compound	case	method	remark	harmonic ν(O-H) [cm^-1]	r(O–H) [Å]	q_Bader(H) [e]
interstitial H in amorphous In-Ga oxide (In:Ga = 1:5)	charge -1, as a hydroxyl whose O is bonded to Ga at 1.88 Å, Ga at 1.97 Å, with the next O 1.49 Å from H	r²SCAN	a learned potential made the glass; this method's wavenumbers just missed their lab check	2449	1.032	0.65
interstitial H in amorphous Ga-Zn oxide (Ga:Zn = 1:1)	charge -1, as a hydroxyl whose O is bonded to Zn at 1.99 Å, Zn at 2.03 Å, Zn at 2.10 Å, with the next O 1.6 Å from H	r²SCAN	a learned potential made the glass; this method's wavenumbers just missed their lab check	2872	1.007	0.62
H at an interstitial site in low-density amorphous InGaZnO4, ρ = 4.75 g cm⁻³	-1 charge state, OH with O bonded to Zn (2.00 Å) and In×2 (2.20/2.36 Å), d(H···O) = 2.39 Å to the next O	r²SCAN	a learned potential made the glass; this method's wavenumbers just missed their lab check	3745	0.966	0.56
H at an interstitial site in amorphous In-Ga-Zn oxide (In:Ga:Zn = 1:2:1 at. ratio)	in charge state +1, bonded as H–O(Ga)2(Zn) with O–Ga 2.03, 2.05 Å and O–Zn 2.22 Å, next O 1.98 Å from H	r²SCAN	a learned potential made the glass; this method's wavenumbers just missed their lab check	3434	0.981	0.60
interstitial H in amorphous In-Ga-Zn oxide (In:Ga:Zn = 5:1:3)	charge -1, as a hydroxyl whose O is bonded to In at 2.10 Å, In at 2.23 Å, with the next O 2.39 Å from H	r²SCAN	a learned potential made the glass; this method's wavenumbers just missed their lab check	3673	0.969	0.55
interstitial hydrogen in amorphous gallium zinc oxide (Ga:Zn = 2:1)	-1 charge state, OH with O bonded to Ga (1.92 Å) and Zn×2 (2.05/2.28 Å), d(H···O) = 1.56 Å to the next O	r²SCAN	a learned potential made the glass; this method's wavenumbers just missed their lab check	2846	1.008	0.62
interstitial hydrogen in amorphous indium zinc oxide (In:Zn = 2:1)	charge: +1, geometry: hydroxyl, O–Zn: 1.91 Å, O–In: 2.30 Å, H to next O: 1.81 Å	r²SCAN	a learned potential made the glass; this method's wavenumbers just missed their lab check	3458	0.976	0.58
interstitial hydrogen in amorphous indium zinc oxide (In:Zn = 1:3)	in charge state +1, bonded as H–O(Zn)2(In) with O–Zn 1.99, 2.12 Å and O–In 2.18 Å, next O 1.47 Å from H	r²SCAN	a learned potential made the glass; this method's wavenumbers just missed their lab check	2669	1.015	0.62